{"compound": "In2SbTe3", "space_group": "P-3m1, no. 164", "method": "HSE", "theoretical band gap [eV]": 0.0}
{"compound": "Sr2HFBr2", "space_group": "P-4m2, no. 115", "method": "MS2", "theoretical band gap [eV]": 4.7}